Simulation summary

ScWN3 in R3c by r2SCAN with spin–orbit coupling => valence-band spin-splitting energy 35 meV, conduction-band spin splitting Δ_c 180 meV
TiZnAs2O6 in Cm by r2SCAN with spin–orbit coupling => valence-band spin-splitting energy 3 meV, conduction-band spin splitting Δ_c 1 meV
La3Bi5O12 (lanthanum bismuth oxide) in I-43m by r2SCAN with spin–orbit coupling => valence-band spin-splitting energy 14 meV, conduction-band spin splitting Δ_c 20 meV
Rb2SrCr2O8 (rubidium strontium chromium oxide) in R-3m by r2SCAN with spin–orbit coupling => valence-band spin-splitting energy 0.00 meV, α (VB spin splitting) 0.00 eV Å, conduction-band spin splitting Δ_c 0.00 meV, spin-splitting parameter α of the conduction band 0.00 eV Å
Cu2ZnTiS4 (copper zinc titanium sulfide) in I-42m by r2SCAN with spin–orbit coupling => valence-band spin-splitting energy 44 meV, α (VB spin splitting) 0.47 eV Å, conduction-band spin splitting Δ_c 0.00 meV
RbNa5Be8O11 (rubidium sodium beryllium oxide) in P-1 by r2SCAN with spin–orbit coupling => valence-band spin-splitting energy 0.00 meV, α (VB spin splitting) 0.00 eV Å, conduction-band spin splitting Δ_c 0.00 meV, spin-splitting parameter α of the conduction band 0.00 eV Å
Sr5Ta4O15 (strontium tantalum oxide) in P-3c1 by r2SCAN with spin–orbit coupling => valence-band spin-splitting energy 0.00 meV, α (VB spin splitting) 0.00 eV Å, conduction-band spin splitting Δ_c 0.00 meV, spin-splitting parameter α of the conduction band 0.00 eV Å
BaCaAuBi in F-43m by r2SCAN with spin–orbit coupling => valence-band spin-splitting energy 160 meV, α (VB spin splitting) 2.2 eV Å, conduction-band spin splitting Δ_c 3 meV
C20H40N4P2 in P-1 by r2SCAN with spin–orbit coupling => valence-band spin-splitting energy 0.00 meV, α (VB spin splitting) 0.00 eV Å, conduction-band spin splitting Δ_c 0.00 meV, spin-splitting parameter α of the conduction band 0.00 eV Å
Cs2ThAs2O8 in I41/amd by r2SCAN with spin–orbit coupling => valence-band spin-splitting energy 0.00 meV, α (VB spin splitting) 0.00 eV Å, conduction-band spin splitting Δ_c 0.00 meV, spin-splitting parameter α of the conduction band 0.00 eV Å
ordered NaIn0.5Ga0.5Br2 in P2/m by r2SCAN with spin–orbit coupling => valence-band spin-splitting energy 0.00 meV, α (VB spin splitting) 0.00 eV Å, conduction-band spin splitting Δ_c 0.00 meV, spin-splitting parameter α of the conduction band 0.00 eV Å
Co2O3 in Pbcn by r2SCAN with spin–orbit coupling => valence-band spin-splitting energy 0.00 meV, α (VB spin splitting) 0.00 eV Å, conduction-band spin splitting Δ_c 0.00 meV, spin-splitting parameter α of the conduction band 0.00 eV Å
Cs2Ag2ZrSe4 (cesium silver zirconium selenide) in C222 by r2SCAN with spin–orbit coupling => valence-band spin-splitting energy 17 meV, α (VB spin splitting) 0.09 eV Å, conduction-band spin splitting Δ_c 0.00 meV, spin-splitting parameter α of the conduction band 0.11 eV Å
NaPaBr6 (sodium protactinium bromide) in C2/m by r2SCAN with spin–orbit coupling => valence-band spin-splitting energy 0.00 meV, α (VB spin splitting) 0.00 eV Å, conduction-band spin splitting Δ_c 0.00 meV, spin-splitting parameter α of the conduction band 0.00 eV Å
HfBa5N4F2 in Amm2 by r2SCAN with spin–orbit coupling => valence-band spin-splitting energy 6 meV, conduction-band spin splitting Δ_c 0.00 meV
Sn3GeTe4 in R3m by r2SCAN with spin–orbit coupling => valence-band spin-splitting energy 17 meV, α (VB spin splitting) 0.45 eV Å, conduction-band spin splitting Δ_c 39 meV, spin-splitting parameter α of the conduction band 1.1 eV Å
CsYTiS4 (cesium yttrium titanium sulfide) in P21/m by r2SCAN with spin–orbit coupling => valence-band spin-splitting energy 0.00 meV, α (VB spin splitting) 0.00 eV Å, conduction-band spin splitting Δ_c 0.00 meV, spin-splitting parameter α of the conduction band 0.00 eV Å
C6H14Bi2I8N2O4S2 in P21 by r2SCAN with spin–orbit coupling => valence-band spin-splitting energy 29 meV, α (VB spin splitting) 0.21 eV Å, conduction-band spin splitting Δ_c 41 meV, spin-splitting parameter α of the conduction band 0.25 eV Å
MgTa2O6 (magnesium tantalum oxide) in P42/mnm by r2SCAN with spin–orbit coupling => valence-band spin-splitting energy 0.00 meV, α (VB spin splitting) 0.00 eV Å, conduction-band spin splitting Δ_c 0.00 meV, spin-splitting parameter α of the conduction band 0.00 eV Å
AgScW2O8 (silver scandium tungsten oxide) in P1 by r2SCAN with spin–orbit coupling => valence-band spin-splitting energy 16 meV, α (VB spin splitting) 0.15 eV Å, conduction-band spin splitting Δ_c 24 meV, spin-splitting parameter α of the conduction band 0.10 eV Å
C10H16ClN3O3 in P-1 by r2SCAN with spin–orbit coupling => valence-band spin-splitting energy 0.00 meV, α (VB spin splitting) 0.00 eV Å, conduction-band spin splitting Δ_c 0.00 meV, spin-splitting parameter α of the conduction band 0.00 eV Å
NaKGeF6 in Pnma by r2SCAN with spin–orbit coupling => valence-band spin-splitting energy 0.00 meV, α (VB spin splitting) 0.00 eV Å, conduction-band spin splitting Δ_c 0.00 meV, spin-splitting parameter α of the conduction band 0.00 eV Å
Cu2CsBr2Cl in Cmcm by r2SCAN with spin–orbit coupling => valence-band spin-splitting energy 0.00 meV, α (VB spin splitting) 0.00 eV Å, conduction-band spin splitting Δ_c 0.00 meV, spin-splitting parameter α of the conduction band 0.00 eV Å
RbLaSnS4 in P21/m by r2SCAN with spin–orbit coupling => valence-band spin-splitting energy 0.00 meV, α (VB spin splitting) 0.00 eV Å, conduction-band spin splitting Δ_c 0.00 meV, spin-splitting parameter α of the conduction band 0.00 eV Å